Task: estimate the rVV10 result for Bi2Sb2S2TeSe3 (#8).
Answer: ΔEf -0.33 eV/atom

Q: What does HSE06 give for ScPdCoGa (#216) (remark: not the ground state)?
A: The ΔEf is -0.83 eV/atom.

Q: What does RPA@r2SCAN give for NaAlSe2 (#166)?
A: The ΔEf is -1.26 eV/atom.

Task: estimate the WC result for TiNbRu6 (#123).
Answer: ΔEf -0.16 eV/atom

Task: estimate the PBEsol result for HfTaSi (#69).
Answer: ΔEf -0.70 eV/atom

Q: What does LDA give for ordered Ga0.8Al0.2As (#160) (remark: doubtful: it includes the strain energy of another functional's geometry)?
A: The ΔEf is -0.34 eV/atom.

Task: estimate the RPA@PBEsol result for Zr3B4 (#71) (remark: doubtful: it includes the strain energy of another functional's geometry).
Answer: ΔEf -0.88 eV/atom

Q: What does r2SCAN give for PbSnS2 (P4/mmm)?
A: The ΔEf is -0.54 eV/atom.